Computed values

Compound	Case	Theory	Remark	Result
CH3O* dissociation to HCHO* + H* at the (100) surface of rhodium	-	optB88-vdW//rev-vdW-DF2	the same calculation in rev-vdW-DF2 missed its lab check	activation barrier from the adsorbed reactant 0.60 eV
reaction Ru(cymene)(chd)* → Ru(cymene)* + chd* on Ru(10-15) precovered with 0.6 cymene per nm²	1.69 nm² cell, chd: 1,3-cyclohexadiene, cymene: p-cymene	RPBE//rev-vdW-DF2	an adsorbate's ring lies on the surface, and has nearly left its metal; it may split as it lands; the barrier may be far too high, as the path may not begin at the reactant's lowest pose; the layer rearranges into a higher form than its reference, and a lower one may exist; close to its periodic image, so may depend on the cell's size; the search may have missed a lower arrangement of the layer	activation barrier from the adsorbed reactant 1.04 eV
CHCHCHCC* dissociation to CCHCHCC* + H* at the (100) surface of iridium	-	RPBE//rev-vdW-DF2	-	activation barrier from the adsorbed reactant 1.08 eV
elementary step MoO2F2* → MoO2F* + F* on C2H5-covered Mo(110) with 3.6 preadsorbed C2H5 per nm²	lateral cell area: 1.12 nm²	RPBE//rev-vdW-DF2	-	activation barrier from the adsorbed reactant 0.53 eV; energy of the transition state relative to the gas-phase reactant -1.52 eV; energy of the transition state less that on the clean surface, both relative to the gas 0.51 eV